First-principles data

Formula & Case & Theory & Remark & min. d(Sn–Cu), adsorbate Sn to surface Cu [angstrom] \\
\hline
bis(1-dimethylamino-2-methyl-2-propoxo)tin adsorbed on bare Cu(111) & coverage 0.67 per nm², intact & vdW-DF2 & partly dissociated, with a bond stretched by over 18% & 2.85 \\